Calculated properties

- the gas-phase dissociative ionization e⁻ + RuOI2 → RuOI⁺ + I + 2 e⁻: ωB97M-V//ωB97X-D3(BJ) (remark: not checked against measurements; a ground state's spin is unsure; spin-contaminated) thermochemical threshold energy at 0 K 11.17 eV
- V_O with added N near the a-SiO2/a-InGaZnO4 interface (model 2), distance from interface 1 into the amorphous InGaZnO4: 3.2 Å: HSE06 (remark: one site in one model; this method missed its lab check) transition level above valence band of amorphous InGaZnO4 (+1/-1) 1.24 eV
- the gas-phase dissociative electron attachment e⁻ + BMe(OH) → BMe + OH⁻: PBE0-D3(BJ)//ωB97X-D3(BJ) (remark: not checked against measurements) thermochemical threshold energy at 0 K 3.79 eV
- clean Cu(111), pentakis(dimethylamido)tantalum adsorbed on a full inhibitor layer of acetylacetone (enol) (bound by Hacac → C5H7O2* + ½ H2; 2.7 per nm²), less one molecule per cell,, 1.48 nm² supercell, gas pressure 10 Pa: transition-state theory on optB88-vdW//r2SCAN+rVV10 (remark: not checked against measurements; with estimated vibrations) log10 of the equilibrium fractional coverage by the intact molecule, ignoring reactions (250 °C) -5.1
- Si(100)-(2×1), with one Cl on each dimer atom, C atom (in C2H5; bonded to 3 H and C) of reacted AlEt3 (split into C4H10AlCl (with Cl from the slab, with no bond to the surface) and C2H5 (on Si)), coverage 0.85 per nm²: PBEsol ΔSCF on r2SCAN+rVV10 geometries (remark: not checked against measurements; other products may be lower) core-level C 1s binding-energy shift (relative to C bonded to 3 H and C in gaseous AlEt3) -0.93 eV
- gaseous TaCl4, name: tantalum tetrachloride: B2GP-PLYP-D3(BJ)//ωB97X-D3(BJ) (remark: not checked against measurements) vertical ionization energy 7.47 eV, adiabatic ionization energy 7.02 eV, vertical electron affinity 1.45 eV
- the reaction CO* → C* + O* on Si-terminated tetragonal MoSi2(112): rev-vdW-DF2 (remark: this method missed its lab check; the surface itself rearranges) activation barrier from the adsorbed reactant 0.77 eV, energy of the transition state relative to the gas-phase reactant 0.01 eV
- gas-phase dissociative electron attachment e⁻ + Sb(OMe)2 → Sb(OMe) + OCH3⁻: CCSD(T)//ωB97X-D3(BJ) (remark: not checked against measurements) thermochemical threshold energy at 0 K 1.36 eV